{"formula": "hydroxylated m-HfO2(-111) slab with 2.3 singly coordinated and 2.3 bridge-bonded OH groups per nm² of surface", "case": "surface Hf atom (bonded to 6 O, and to S of the adsorbate; 1.6 Å below the adsorbate-free surface's top heavy atom) beside intact adsorbed thiophene, 0.76 nm⁻² coverage", "xc": "HSE06 ΔSCF on r2SCAN+rVV10 geometries", "remark": "its lab check passed, but had no case like this; less sure for a transition metal in a compound", "E_B(Hf 4f7/2) − E_B(substrate Hf 4f7/2) [eV]": 0.23}